DFT results

LiSr2Mg2ScN4 (space group P21/c)
functional: DFT (r2SCAN)
shear elastic modulus: 60 GPa
E: 147 GPa

orthorhombic Ga3PSe3 (space group No. 20)
functional: r2SCAN+rVV10
shear elastic modulus: 32 GPa
E: 80 GPa